First-principles data

Task: estimate the PBE+D3(BJ) result for Sn4Se5S3 (Cm) (remark: doubtful).
Answer: effective mass of electrons 0.41 mₑ

Q: What does DFT-r2SCAN give for Cs₄BiNbI₁₂ (R3̄m) (remark: doubtful)?
A: The effective mass of electrons is 1.97 mₑ.

Task: estimate the revPBE result for y-Y₂Si₂O₇ (uniaxial strain ε = -1% along [100]).
Answer: effective mass of electrons 0.49 mₑ

Task: estimate the DFT-r2SCAN result for ordered CuI₀.₂₅Cl₀.₇₅ (P4̄3m) (ε_biax = -1% in the (111) plane).
Answer: effective mass of electrons 0.26 mₑ

Q: What does PBE+D3(BJ) give for ScB5N6 (P-62m)?
A: The effective mass of electrons is 0.65 mₑ.

Task: estimate the DFT-PBEsol result for LiCu4BiO4 (C2).
Answer: effective mass of electrons 0.94 mₑ

Task: estimate the DFT-PBE result for GaAlSe₃ (Pmn2₁).
Answer: effective mass of electrons 0.18 mₑ

Task: estimate the DFT (LDA) result for h-BN (ε_biax = -1.5% in the (0001) plane).
Answer: effective mass of electrons 0.51 mₑ

Task: estimate the DFT-PBEsol result for ordered W₀.₅Mo₀.₅O₃ (Cmm2) (remark: doubtful).
Answer: effective mass of electrons 0.40 mₑ

Task: estimate the DFT-PBE result for WMoSe4 (P-6m2).
Answer: effective mass of electrons 0.49 mₑ

Q: What does DFT-r2SCAN give for Ge₂Y₂Te₅ (P3̄m1)?
A: The effective mass of electrons is 0.70 mₑ.

Task: estimate the DFT (LDA) result for Ag₂ScAlO₄ (P3̄m1).
Answer: effective mass of electrons 0.47 mₑ

Task: estimate the TPSS result for CsRbAgSbCl₆ (F4̄3m).
Answer: effective mass of electrons 0.36 mₑ

Q: What does DFT-PBEsol give for ScTaO₄ (P4̄m2) (remark: doubtful)?
A: The effective mass of electrons is 0.65 mₑ.

Q: What does DFT-PBE give for YScAlN3 (P3m1) (+1.6% uniaxial strain along [1-100], other dimensions held) (remark: doubtful)?
A: The effective mass of electrons is 0.29 mₑ.

Task: estimate the DFT-PBEsol result for Al₂B₂N₃As (Pmm2).
Answer: effective mass of electrons 0.40 mₑ